DFT results

Formula; Symmetry; Functional; Result
Ag2AlAsS4; P1; r2SCAN meta-GGA; "Ag 4d PDOS per atom integrated over occupied states 9.8; Ag 4d-band center vs. VBM (occupied states) -3.08 eV; Al 3p PDOS per atom integrated over occupied states 1.7; As 4s PDOS per atom integrated over occupied states 1.8; As 4s-band center vs. VBM (occupied states) -10.45 eV; As 4p PDOS per atom integrated over occupied states 2.7"
ordered V3Sn0.75Si0.25; Pmmm; r2SCAN meta-GGA; "V 3d PDOS per atom integrated over occupied states 4.0; V 3d-band center vs. E_F (occupied states) -1.47 eV; Sn 5s PDOS per atom integrated over occupied states 1.3; Sn 5s-band center vs. E_F (occupied states) -8.61 eV; Sn 5p PDOS per atom integrated over occupied states 3.3; Sn 5p-band center vs. E_F (occupied states) -3.43 eV"
Au2Ba8GaRh; Cmmm; r2SCAN meta-GGA; "Ga 4s PDOS per atom integrated over occupied states 1.8; Ga 4s-band center vs. E_F (occupied states) -5.59 eV; Ga 4p PDOS per atom integrated over occupied states 3.2; Ga 4p-band center vs. E_F (occupied states) -0.80 eV"
SiO2; Cmcm; r2SCAN meta-GGA; "Si 3p PDOS per atom integrated over occupied states 0.9; Si 3p-band center vs. VBM (occupied states) -4.81 eV; O 2p PDOS per atom integrated over occupied states 5.2; O 2p-band center vs. VBM (occupied states) -2.91 eV"
Ca2O6SbSn; P21/m; r2SCAN meta-GGA; "Sn 5s PDOS per atom integrated over occupied states 0.7; Sn 5s-band center vs. E_F (occupied states) -8.98 eV; Sn 5p PDOS per atom integrated over occupied states 0.9; Sn 5p-band center vs. E_F (occupied states) -6.65 eV; Sb 5s PDOS per atom integrated over occupied states 1.2; Sb 5s-band center vs. E_F (occupied states) -8.39 eV"
C4H12AlF5N10; Fdd2; r2SCAN+rVV10; "Al 3p PDOS per atom integrated over occupied states 0.5; Al 3p-band center vs. VBM (occupied states) -5.73 eV; C 2p PDOS per atom integrated over occupied states 1.9; C 2p-band center vs. VBM (occupied states) -6.99 eV; N 2p PDOS per atom integrated over occupied states 3.6; N 2p-band center vs. VBM (occupied states) -5.68 eV"
C14H10CdN6Zn; Cccm; r2SCAN+rVV10; "Cd 4d PDOS per atom integrated over occupied states 10; Cd 4d-band center vs. VBM (occupied states) -5.64 eV; Zn 3d PDOS per atom integrated over occupied states 9.9; Zn 3d-band center vs. VBM (occupied states) -5.12 eV; C 2p PDOS per atom integrated over occupied states 2.8; C 2p-band center vs. VBM (occupied states) -3.69 eV"
Ca4N8ScTa3; R-3m; r2SCAN meta-GGA; "Sc 3d PDOS per atom integrated over occupied states 1.4; Sc 3d-band center vs. E_F (occupied states) -4.18 eV; Ta 5d PDOS per atom integrated over occupied states 2.9; Ta 5d-band center vs. E_F (occupied states) -4.94 eV; N 2p PDOS per atom integrated over occupied states 4.4; N 2p-band center vs. E_F (occupied states) -4.35 eV"
La2Pd5Zn; I4mm; r2SCAN meta-GGA; "La 5d PDOS per atom integrated over occupied states 2.0; La 5d-band center vs. E_F (occupied states) -3.14 eV; La 4f PDOS per atom integrated over occupied states 0.2; La 4f-band center vs. E_F (occupied states) -2.84 eV; Pd 4d PDOS per atom integrated over occupied states 9.3; Pd 4d-band center vs. E_F (occupied states) -3.38 eV"
KO6ScSe2; P63mc; r2SCAN meta-GGA; "K 3p PDOS per atom integrated over occupied states 6.0; K 3p-band center vs. VBM (occupied states) -11.58 eV; Sc 3d PDOS per atom integrated over occupied states 1.2; Sc 3d-band center vs. VBM (occupied states) -3.22 eV; Se 4p PDOS per atom integrated over occupied states 2.1; Se 4p-band center vs. VBM (occupied states) -4.73 eV"
RhTa2V; P4/mmm; r2SCAN meta-GGA; "Ta 5d PDOS per atom integrated over occupied states 3.9; Ta 5d-band center vs. E_F (occupied states) -2.67 eV; V 3d PDOS per atom integrated over occupied states 4.0; V 3d-band center vs. E_F (occupied states) -1.59 eV; Rh 4d PDOS per atom integrated over occupied states 8.2; Rh 4d-band center vs. E_F (occupied states) -3.71 eV"
La3RhAu; Cmcm; r2SCAN meta-GGA; "Au 5d PDOS per atom integrated over occupied states 9.5; Au 5d-band center vs. E_F (occupied states) -4.95 eV"
CsCrBr3; C2/c; r2SCAN+U+rVV10; "Cs 5p PDOS per atom integrated over occupied states 6.0; Cs 5p-band center vs. VBM (occupied states) -8.26 eV; Cr 3d PDOS per atom integrated over occupied states 4.7; Cr 3d-band center vs. VBM (occupied states) -2.06 eV; Br 4p PDOS per atom integrated over occupied states 5.6; Br 4p-band center vs. VBM (occupied states) -3.14 eV"
Ba2CuGe3; Fmmm; r2SCAN meta-GGA; "Ba 5p PDOS per atom integrated over occupied states 6.0; Ba 5p-band center vs. E_F (occupied states) -13.71 eV; Cu 3d PDOS per atom integrated over occupied states 9.8; Cu 3d-band center vs. E_F (occupied states) -3.06 eV; Ge 4s PDOS per atom integrated over occupied states 1.5; Ge 4s-band center vs. E_F (occupied states) -8.44 eV"
Cs3TlF6; I4/mmm; r2SCAN meta-GGA; "F 2p PDOS per atom integrated over occupied states 5.7; F 2p-band center vs. VBM (occupied states) -1.53 eV"
AlGaTi; I41/amd; r2SCAN meta-GGA; "Ti 3d PDOS per atom integrated over occupied states 3.1; Ti 3d-band center vs. E_F (occupied states) -1.86 eV; Ga 4s PDOS per atom integrated over occupied states 1.0; Ga 4s-band center vs. E_F (occupied states) -7.13 eV; Ga 4p PDOS per atom integrated over occupied states 2.3; Ga 4p-band center vs. E_F (occupied states) -3.71 eV"
AuGePd6; P4/mmm; r2SCAN meta-GGA; "Pd 4d PDOS per atom integrated over occupied states 9.3; Pd 4d-band center vs. E_F (occupied states) -2.59 eV; Au 5d PDOS per atom integrated over occupied states 9.7; Au 5d-band center vs. E_F (occupied states) -4.12 eV; Ge 4s PDOS per atom integrated over occupied states 1.5; Ge 4s-band center vs. E_F (occupied states) -9.07 eV"
CuIrScSi2; I-4m2; r2SCAN meta-GGA; "Si 3p PDOS per atom integrated over occupied states 3.1; Si 3p-band center vs. E_F (occupied states) -4.31 eV"
Y2HfSe5; Pnma; r2SCAN meta-GGA; "Y 4d PDOS per atom integrated over occupied states 1.8; Hf 5d PDOS per atom integrated over occupied states 2.6; Se 4p PDOS per atom integrated over occupied states 4.6; Se 4p-band center vs. VBM (occupied states) -2.61 eV"
C24H26CuO4; P-1; r2SCAN+rVV10; "O 2p PDOS per atom integrated over occupied states 4.7; O 2p-band center vs. VBM (occupied states) -4.62 eV"
CuSSb; Pnma; r2SCAN meta-GGA; "Cu 3d PDOS per atom integrated over occupied states 9.7; Cu 3d-band center vs. E_F (occupied states) -2.67 eV; Sb 5s PDOS per atom integrated over occupied states 1.7; Sb 5s-band center vs. E_F (occupied states) -9.89 eV; Sb 5p PDOS per atom integrated over occupied states 3.0; Sb 5p-band center vs. E_F (occupied states) -4.25 eV"
PtS2Te3Y6; C2/m; r2SCAN+rVV10; "Te 5p PDOS per atom integrated over occupied states 4.6; Te 5p-band center vs. E_F (occupied states) -4.07 eV; S 3p PDOS per atom integrated over occupied states 4.7; S 3p-band center vs. E_F (occupied states) -5.18 eV"
CrLi2O7P2; P21; r2SCAN+U; "Cr 3d PDOS per atom integrated over occupied states 4.4; Cr 3d-band center vs. VBM (occupied states) -1.45 eV; P 3p PDOS per atom integrated over occupied states 1.0; P 3p-band center vs. VBM (occupied states) -7.34 eV; O 2p PDOS per atom integrated over occupied states 4.9; O 2p-band center vs. VBM (occupied states) -5.21 eV"
AsP; P2/m; r2SCAN+rVV10; "As 4s PDOS per atom integrated over occupied states 1.7; As 4s-band center vs. E_F (occupied states) -10.75 eV; As 4p PDOS per atom integrated over occupied states 3.2; As 4p-band center vs. E_F (occupied states) -3.92 eV; P 3p PDOS per atom integrated over occupied states 3.3; P 3p-band center vs. E_F (occupied states) -4.11 eV"
As2GaPd7; I4/mmm; r2SCAN meta-GGA; "As 4s PDOS per atom integrated over occupied states 1.6; As 4s-band center vs. E_F (occupied states) -12.27 eV; As 4p PDOS per atom integrated over occupied states 3.5; As 4p-band center vs. E_F (occupied states) -4.91 eV"
NH4Al(CO3)(OH)2; Pnma; r2SCAN+rVV10; "N 2p PDOS per atom integrated over occupied states 4.2; N 2p-band center vs. VBM (occupied states) -6.51 eV; H 1s PDOS per atom integrated over occupied states 0.4; H 1s-band center vs. VBM (occupied states) -6.64 eV; Al 3p PDOS per atom integrated over occupied states 0.7; Al 3p-band center vs. VBM (occupied states) -5.01 eV"
ordered Rb0.5Li0.5GeCl3; C2/c; r2SCAN+rVV10; "Rb 4p PDOS per atom integrated over occupied states 6.0; Rb 4p-band center vs. VBM (occupied states) -9.52 eV; Ge 4s PDOS per atom integrated over occupied states 1.8; Ge 4s-band center vs. VBM (occupied states) -5.24 eV; Ge 4p PDOS per atom integrated over occupied states 1.7; Cl 3p PDOS per atom integrated over occupied states 5.5"
SrGaSn3; C2/m; r2SCAN meta-GGA; "Sn 5p PDOS per atom integrated over occupied states 2.7; Sn 5p-band center vs. E_F (occupied states) -2.81 eV"
K4N8NpPa3; R-3m; r2SCAN meta-GGA; "K 3p PDOS per atom integrated over occupied states 6.0; K 3p-band center vs. VBM (occupied states) -14.81 eV; Pa 6d PDOS per atom integrated over occupied states 1.9; Pa 6d-band center vs. VBM (occupied states) -3.08 eV; Pa 5f PDOS per atom integrated over occupied states 1.6; Pa 5f-band center vs. VBM (occupied states) -1.89 eV"
Ru4SnTa3; Pmmm; r2SCAN meta-GGA; "Ta 5d PDOS per atom integrated over occupied states 3.7; Ta 5d-band center vs. E_F (occupied states) -3.59 eV; Ru 4d PDOS per atom integrated over occupied states 7.4; Ru 4d-band center vs. E_F (occupied states) -3.32 eV; Sn 5s PDOS per atom integrated over occupied states 1.2; Sn 5s-band center vs. E_F (occupied states) -9.20 eV"
C18H12B2O4; P21212; r2SCAN+rVV10; "C 2p PDOS per atom integrated over occupied states 2.8; C 2p-band center vs. VBM (occupied states) -4.67 eV; H 1s PDOS per atom integrated over occupied states 0.7; H 1s-band center vs. VBM (occupied states) -5.73 eV; B 2p PDOS per atom integrated over occupied states 1.3; B 2p-band center vs. VBM (occupied states) -5.43 eV"
CrHf3Ni12; P4/mmm; r2SCAN meta-GGA; "Hf 5d PDOS per atom integrated over occupied states 3.3; Hf 5d-band center vs. E_F (occupied states) -3.46 eV; Cr 3d PDOS per atom integrated over occupied states 5.0; Cr 3d-band center vs. E_F (occupied states) -2.33 eV; Ni 3d PDOS per atom integrated over occupied states 8.9; Ni 3d-band center vs. E_F (occupied states) -2.20 eV"